Crystal, Space group, System, Method, Result
VWMoRu, F-43m, "(110) surface, 10.8 Å film", LDA, mean density of states in a window of roughly ±0.2 eV centred on E_F 0.968 states/eV per atom
Zr4NS, I41md, "(110) surface, 8.4 Å film", PBEsol, mean density of states in a window of roughly ±0.2 eV centred on E_F 0.981 states/eV per atom
FeCo5Zn2 (100), "I4/mmm, No. 139", slab thickness = 7.9 Å, HSE06, mean density of states in a window of roughly ±0.2 eV centred on E_F 0.202 states/eV per atom; spin polarization around the Fermi energy 3.45 %; maximum spin magnetic moment on a single atom 3.294 μ_B
AgSO4, I-4, -, HSE06, mean density of states in a window of roughly ±0.2 eV centred on E_F 0.492 states/eV per atom
TiNiAl2, -, "(001) slab, around 12 Å in thickness, indices relative to the ordered structure's axes, outermost Al exchanged for Ag", LDA, mean density of states in a window of roughly ±0.2 eV centred on E_F 0.620 states/eV per atom
BaMgAuAg (11-20), "R3m, No. 160", slab thickness = 9.5 Å, r2SCAN, mean density of states in a window of roughly ±0.2 eV centred on E_F 0.520 states/eV per atom
NbRh, P21/m, "(010) surface, 6.8 Å film", optPBE-vdW, mean density of states in a window of roughly ±0.2 eV centred on E_F 1.300 states/eV per atom
MnAlB (010), "C2/m, No. 12", slab thickness = 4.4 Å, PBEsol, mean density of states in a window of roughly ±0.2 eV centred on E_F 0.569 states/eV per atom; spin polarization around the Fermi energy -46.06 %; maximum spin magnetic moment on a single atom 2.083 μ_B